When a Ga atom occupying a Ge lattice site (GaGe) in Li2SrGeS4 (I-42m, no. 121) (+0.8% biaxial strain in the (001) plane, 1/4 doping) is calculated with PBE (remark: doubtful: it includes the strain energy of another functional's geometry), the substitutional energy is 0.64 eV.